Calculated properties

Pt6NbHf [P63/mmc] / r2SCAN / net moment 0.0 μB per atom